Computed values

Ni(acac)2 adsorbed on Al-terminated NiAl(100), acac: acetylacetonate; rev-vdW-DF2; r_max(Ni–C), adsorbate-internal bonds: 2.11 Å; Ni–O bond distance in the adsorbate: 2.07 Å